Computed values

We ran HSE06 on Fe$_{\mathrm{Si}}$ in 3C-carborundum (3C polytype, charge 0, spin 2, about C3v symmetry, nucleus: Fe with 4 C at 1.97 to 1.99 Å, part of the defect and with the most spin) (remark: transition-metal guests' couplings missed their lab check; may be spin-contaminated; the orbital term is left out, and may be large) and found that its isotropic ⁵⁷Fe hyperfine coupling constant A$_{iso}$ is -9.66 MHz and its axial component T of the ⁵⁷Fe hyperfine tensor (A∥ = a$_{iso}$ + 2T) is -2.44 MHz.
We ran r2SCAN on HSE06 geometries on Fe$_{\mathrm{Y}}$ in cubic yttrium sesquioxide (No. 206) (charge 0, spin 5/2, on the Y site with 6 O at a mean 2.28 Å, about S6 symmetry, nucleus: Fe with 6 O at 2.12 to 2.13 Å, part of the defect and with the most spin) (remark: transition-metal guests' couplings missed their lab check; the orbital term is left out, and may be large) and found that its isotropic ⁵⁷Fe hyperfine coupling constant A$_{iso}$ is -16.6 MHz and its axial component T of the ⁵⁷Fe hyperfine tensor (A∥ = a$_{iso}$ + 2T) is -0.09 MHz.
When Fe$_{\mathrm{Al}}$ in wurtzite aluminium nitride (No. 186) (charge -1, spin 2, about Cs symmetry, nucleus: Fe with 4 N at 2.02 to 2.08 Å, part of the defect and with the most spin) is calculated with DD-PBE0 on HSE06 geometries (remark: transition-metal guests' couplings missed their lab check; the orbital term is left out, and may be large), the isotropic ⁵⁷Fe hyperfine coupling constant A$_{iso}$ is -14.2 MHz and the axial component T of the ⁵⁷Fe hyperfine tensor (A∥ = a$_{iso}$ + 2T) is 5.73 MHz.
When Fe on Ti's site in rutile TiO2 (P42/mnm) (charge -1, spin 5/2, about D2h symmetry, nucleus: Fe with 6 O at 2.00 to 2.02 Å, part of the defect and with the most spin) is calculated with HSE06 (remark: transition-metal guests' couplings missed their lab check; the orbital term is left out, and may be large), the isotropic ⁵⁷Fe hyperfine coupling constant A$_{iso}$ is -20.6 MHz and the axial component T of the ⁵⁷Fe hyperfine tensor (A∥ = a$_{iso}$ + 2T) is -0.08 MHz.
When Al on Ga's site next to Fe on Ga's site in β-Ga2O3 (C2/m) (charge 0, spin 5/2, on the Ga site with 6 O at a mean 2.00 Å and the Ga site with 6 O at a mean 2.00 Å, about C1 symmetry, nucleus: Fe with 6 O at 1.96 to 2.14 Å, part of the defect and with the most spin) is calculated with PBEsol on HSE06 geometries (remark: transition-metal guests' couplings missed their lab check; the orbital term is left out, and may be large), the isotropic ⁵⁷Fe hyperfine coupling constant A$_{iso}$ is -16.2 MHz and the axial component T of the ⁵⁷Fe hyperfine tensor (A∥ = a$_{iso}$ + 2T) is 0.16 MHz.